Calculated properties

When Rh₃Ni (space group I4/mmm) is calculated with PBEsol, the D(E) averaged from about 0.2 eV below to about 0.2 eV above EF is 1.529 states/eV per atom, the mean carrier speed at the Fermi energy is 3.097 10⁵ m/s, the spin polarization near the Fermi level is -2.42 %, the GH is 139.9 GPa, the polycrystalline Young's modulus (Hill) is 358.1 GPa and the second-order elastic constant C11 is 391.0 GPa.
When the (101̄0) CaScSe₂ surface (space group R3̄m) (6.8 Å film) is calculated with PBEsol, the D(E) averaged from about 0.2 eV below to about 0.2 eV above EF is 0.809 states/eV per atom.
When ScNb₂Si₂ (space group P4/mbm) is calculated with BEEF-vdW, the D(E) averaged from about 0.2 eV below to about 0.2 eV above EF is 0.473 states/eV per atom.
When the (112̄0) NbIrCo surface (space group P6₃/mmc) (8.4 Å film) is calculated with MS-PBEl, the D(E) averaged from about 0.2 eV below to about 0.2 eV above EF is 0.842 states/eV per atom.
We ran optB88-vdW on the (010) HfNb₃C₂N₂ surface (space group Cm) (6.1 Å film) (remark: doubtful: the cells may differ in a second way, such as a distortion that only some of them made, so their differences needn't come from the stated change) and found that its D(E) averaged from about 0.2 eV below to about 0.2 eV above EF is 0.443 states/eV per atom.
When the (010) Hf₂CrN₃ surface (space group Immm) (8.9 Å film) is calculated with PBEsol, the D(E) averaged from about 0.2 eV below to about 0.2 eV above EF is 0.265 states/eV per atom, the spin polarization near the Fermi level is -62.23 % and the maximum atom-resolved spin moment is 2.756 μ_B.
When Ti2Ni3Si4 (space group P-3m1) is calculated with r2SCAN, the D(E) averaged from about 0.2 eV below to about 0.2 eV above EF is 0.399 states/eV per atom.
When the (110) IrPdCuGa surface (space group F4̄3m) (6.3 Å film) is calculated with HISS, the D(E) averaged from about 0.2 eV below to about 0.2 eV above EF is 0.419 states/eV per atom.